Simulation summary

formula; space group; system; functional; remark; distance from As to its nearest atom (at the core, charge 0) [Å]; Löwdin charge of As (at the core, charge 0) [e]; distance of its best site from the core's centre (charge 0) [Å]; excess Voronoi volume of its best site in the clean core (charge 0) [%]
GaP; F4̄3m; As_Ga at the P-core Lomer edge dislocation, Burgers vector 1/2⟨110⟩, line along ⟨110⟩, glide plane (001), core structure: 5/7 ring, one defect per 15.4 Å of line; r2SCAN; the crystal between the cell's cores is strongly sheared; 2.44; 0.24; 3.4; 18.0